Computed values

clean (111) surface of rhodium, O atom (in C10H10Co2O4; bonded to C, and to Rh of the surface) of reacted dicobalt hexacarbonyl tert-butylacetylene (split into C10H10Co2O4 (on Rh) and 2 × CO (on Rh)), adsorption density 1.01 nm⁻² | r2SCAN ΔSCF on r2SCAN+rVV10 geometries (remark: not checked against measurements; other products may be lower) | core-level O 1s binding-energy shift (relative to O bonded to C in gaseous CCTBA, after adding the adsorbate-free surface's work function) -3.62 eV | initial-state part of the O 1s shift (relative to O bonded to C in gaseous CCTBA, after adding the adsorbate-free surface's work function) -0.59 eV | final-state (screening) part of the O 1s shift (relative to O bonded to C in gaseous CCTBA, after adding the adsorbate-free surface's work function) -3.03 eV
a-InGaZnO (In:Ga:Zn = 1:1:2), O atom (neighbours Zn at 1.96 Å (which has 4 O), Zn at 2.07 Å (4 O), In at 2.08 Å (5 O), In at 2.15 Å (5 O); 2.89 Å from the defect) at interstitial H (charge -1; as H on metal; nearest metals Ga at 1.6 Å, Zn at 2.1 Å, Zn at 3.0 Å, In at 3.2 Å and Zn at 3.3 Å) | LAK ΔSCF on r2SCAN geometries (remark: not checked against measurements; a learned potential made the glass; usually not the lowest form at this charge; includes a lasting rearrangement of the glass; without the cell's charged background, about 0.2 eV higher per unit of positive charge) | O 1s binding energy relative to the average for oxygen in the defect-free film 0.05 eV
a-InGaZnO (In:Ga:Zn = 10:1:1), O atom (neighbours Zn at 1.99 Å (which has 4 O), Zn at 2.07 Å (5 O), In at 2.13 Å (4 O), In at 2.16 Å (4 O); 2.43 Å from the defect) at an O vacancy (charge 0; the missing O was bonded to 4 In; nearest metals In at 2.0 Å, In at 2.0 Å, In at 2.5 Å, In at 3.0 Å and Zn at 3.4 Å) | LAK ΔSCF on r2SCAN geometries (remark: not checked against measurements; a learned potential made the glass; it may ionize in a larger cell) | O 1s binding energy relative to the average for oxygen in the defect-free film 0.22 eV
clean (111) surface of aluminum, O atom (in C8H10O2Ru; bonded to C; one of 2 alike) of the adsorbed product of the step Ru(dmbd)(CO)3 → Ru(dmbd)(CO)2* + CO* (dmbd = 2,3-dimethylbutadiene), adsorption density 0.91 nm⁻² | RPBE ΔSCF on r2SCAN+rVV10 geometries (remark: not checked against measurements; the product may have lower forms) | O 1s core-electron binding energy shift (ΔCEBE) relative to O attached to C in an isolated Ru(dmbd)(CO)3 molecule, after adding the adsorbate-free slab's work function -2.28 eV